Calculated properties

According to GGA-PBE, half-Heusler titanium cobalt antimonide ((111) plane strained biaxially by +1.2%) has an elastic strain energy of 3.472 meV per atom and an average in-plane stress (σ_xx + σ_yy)/2 (tensile > 0) of 2.864 GPa.